Simulation summary

According to r2SCAN+rVV10, dicobalt hexacarbonyl tert-butylacetylene adsorbed on bare RuAl(110) (coverage 1.00 per nm², intact) (remark: partly dissociated, with a bond stretched by over 18%; at best metastable, as a reacted form is lower in r2SCAN+rVV10) has a shortest bond length between an H atom of the adsorbate and an Ru atom of the surface of 1.98 Å. According to rev-vdW-DF2, H atom adsorbed on Ru(10-15) at an O precoverage of 3.0 nm⁻² (slab area 1.35 × 10⁻¹⁴ cm² per cell) has a closest H(ads)–Ru(surf) contact of 1.80 Å.